Simulation summary

Cr2Pt2AgAu3 [Fmmm] / r²SCAN / magnetization M 1.0 μB/atom
CuCoSe2 [P-4m2] / r²SCAN+rVV10 (remark: not the ground state) / magnetization M 0.7 μB/atom
C10H24Cu2N4O8 [P-1], at 4 GPa / HSE06+D3(BJ) (remark: not the ground state) / magnetization M 0.0 μB/atom
Mg6Co2Ag [P-3m1] / SCAN+rVV10 / magnetization M 0.4 μB/atom
NiCo4 intermetallic [I4/mmm] / MS0 / magnetization M 1.5 μB/atom
MnPt14Sn intermetallic [P4/mmm] / r²SCAN / magnetization M 0.3 μB/atom
Co5Al7 [Amm2] / HSE06 (remark: doubtful: the cells may be in different spin or electronic states, so their differences needn't come from the stated change) / magnetization M 0.5 μB/atom
CdCl2-type CoCl2 / r²SCAN+rVV10 / magnetization M 1.0 μB/atom
B2 NiMn [Pm-3m] / PBEsol+SOC / magnetization M 2.1 μB/atom
CoPtMn2 intermetallic [I-4m2] / HSE12 / magnetization M 2.7 μB/atom
manganese indium fluoride (MnInF6) [R-3m] / PBEsol / magnetization M 0.3 μB/atom
calcium iron silicide (CaFe2Si2) [I4/mmm], -1% uniaxial strain along [001] / LDA / magnetization M 0.0 μB/atom
CoAu3 intermetallic [Pm-3m] / r²SCAN+rVV10 (remark: not the ground state; doubtful) / magnetization M 0.5 μB/atom
FeSnPb intermetallic [Ima2], spins alternating (001) planes / BLYP / magnetization M 0.0 μB/atom
molybdenum silver chloride (MoAgCl6) [R-3] / HSE06 / magnetization M 0.1 μB/atom
yttrium manganese nickel silicide (Y2Mn3NiSi4) [P-4m2] / HSE06 / magnetization M 1.2 μB/atom
Ti3GeO [Pm-3m] / PBEsol (remark: doubtful) / magnetization M 0.2 μB/atom
lanthanum manganese platinum germanide (LaMnPtGe2) [I-4m2], -3% biaxial strain in the (001) plane / mBEEF / magnetization M 0.0 μB/atom
V2FeCo3 intermetallic [C2], +4.5% biaxial strain in the (001) plane / r²SCAN (remark: doubtful) / magnetization M 0.9 μB/atom
manganese gallium germanide (Mn6GaGe) [P4/mmm] / r²SCAN (remark: not the ground state; doubtful: it relaxed to a cell whose proportions differ from the given one's by over 8%) / magnetization M 2.5 μB/atom
silver copper fluoride (Ag2CuF4) [Cmce], -0.5% biaxial strain in the (001) plane / SCAN / magnetization M 0.1 μB/atom
Mn5Co6Zn intermetallic [Cmmm] / PBEsol / magnetization M 1.6 μB/atom
molybdenum vanadium sulfide (Mo3VS8) [P-6m2], +0.75% biaxial strain in the (0001) plane / rev-vdW-DF2 / magnetization M 0.1 μB/atom
EuInSbBi [P6/mmm] / PBE+U / magnetization M 0.0 μB/atom